TiS (space group P63/mmc, hexagonal)
functional: DFT-PBEsol
average DOS within approximately ±0.2 eV of the Fermi level: 0.540 states/eV per atom

Ru3Pt (space group P-6m2), -1.5% biaxial strain in the (0001) plane
functional: TPSS
average DOS within approximately ±0.2 eV of the Fermi level: 1.026 states/eV per atom

Mo2BaAs2 (space group I4/mmm, tetragonal)
functional: optB88-vdW
average DOS within approximately ±0.2 eV of the Fermi level: 0.660 states/eV per atom

SnCuNi2 (space group Ama2, orthorhombic), -0.5% biaxial strain in the (001) plane
functional: DFT-PBE
average DOS within approximately ±0.2 eV of the Fermi level: 0.635 states/eV per atom
elastic strain energy: 0.392 meV/atom
average in-plane stress (σxx + σyy)/2 (tensile > 0): -1.094 GPa

CoMgPt2O4 (space group P2/m, monoclinic)
functional: DFT-PBEsol
remark: doubtful: the average over energy may be far from the value at the Fermi level itself, and can even change the other way
average DOS within approximately ±0.2 eV of the Fermi level: 0.596 states/eV per atom

HfZrN2 (space group P-6m2, hexagonal)
functional: DFT-PBEsol
average DOS within approximately ±0.2 eV of the Fermi level: 0.258 states/eV per atom

MoZr2Ti2C5 (space group R3m, rhombohedral), -1.5% biaxial strain in the (0001) plane
functional: DFT-PBEsol
average DOS within approximately ±0.2 eV of the Fermi level: 0.235 states/eV per atom
elastic strain energy: 8.780 meV/atom
average in-plane stress (σxx + σyy)/2 (tensile > 0): -8.629 GPa

Zn6VTi (space group P4/mmm, tetragonal), +1.5% uniaxial strain along [110], other dimensions held
functional: DFT (r2SCAN)
average DOS within approximately ±0.2 eV of the Fermi level: 0.608 states/eV per atom
elastic strain energy: 2.038 meV/atom
stress along the uniaxial loading direction (positive for tension): 3.076 GPa

γ-MoC (space group P-6m2, hexagonal)
functional: DFT-PBEsol
average DOS within approximately ±0.2 eV of the Fermi level: 0.211 states/eV per atom
Fermi velocity averaged over the Fermi surface: 5.666 10⁵ m/s
GH: 259.7 GPa
Young's modulus E in the Hill approximation: 632.5 GPa
elastic stiffness coefficient c11: 659.6 GPa
elastic stiffness coefficient c12: 224.7 GPa

B2 AlCo, +1% biaxial strain in the (001) plane
functional: DFT (r2SCAN)
average DOS within approximately ±0.2 eV of the Fermi level: 0.375 states/eV per atom
Fermi velocity averaged over the Fermi surface: 3.187 10⁵ m/s
elastic strain energy: 2.610 meV/atom
average in-plane stress (σxx + σyy)/2 (tensile > 0): 3.757 GPa

Ti3Zr2N5 (space group C2/m, monoclinic), +3% uniaxial strain along [001]
functional: DFT-PBEsol
average DOS within approximately ±0.2 eV of the Fermi level: 0.403 states/eV per atom
elastic strain energy: 10.30 meV/atom
stress along the uniaxial loading direction (positive for tension): 10.79 GPa

Pb2Pd (space group I4/mcm, tetragonal)
functional: RPBE
average DOS within approximately ±0.2 eV of the Fermi level: 0.489 states/eV per atom

Cu2Ba2PSb (space group P-6m2, hexagonal)
functional: PBE+D4
average DOS within approximately ±0.2 eV of the Fermi level: 0.212 states/eV per atom

ZnMg (space group P-6m2, hexagonal), -0.75% biaxial strain in the (0001) plane
functional: DFT-PBE
average DOS within approximately ±0.2 eV of the Fermi level: 0.291 states/eV per atom
Fermi velocity averaged over the Fermi surface: 10.82 10⁵ m/s

LaB6 (space group Pm-3m), -0.75% uniaxial strain along [001]
functional: DFT (r2SCAN)
average DOS within approximately ±0.2 eV of the Fermi level: 0.122 states/eV per atom
elastic strain energy: 0.931 meV/atom
stress along the uniaxial loading direction (positive for tension): -3.740 GPa

Al2Cr3TiC2 (space group P3m1, trigonal), +3% uniaxial strain along [11-20]
functional: AM05
average DOS within approximately ±0.2 eV of the Fermi level: 0.609 states/eV per atom